Formula & Symmetry & System & Method & Remark & Result \\
\hline
NbMoS4 & P-3m1 & - & PBE+D3(BJ) & - & V/N 17.9 Å³ per atom \\
Nb₂S₅ & Pmmn & - & PBEsol & - & calculated lowest direct band-gap energy E_dir 0.782 eV \\
Ni₃PtSi₄ & Pm & +2.4% biaxial strain in the (010) plane & PBE & - & unit-cell parameter a 5.415 Å; unit cell dimension b 3.317 Å; c-axis lattice parameter 5.904 Å; crystallographic density D_x 7.571 g cm⁻³; mean NN distance 2.338 Å; minimum first-shell coordination distance d_min of Ni 2.282 Å \\
LiMnPO4 & Pnma & - & SCAN & not the ground state; doubtful: it includes the strain energy of another functional's geometry & formation energy -2.50 eV per atom \\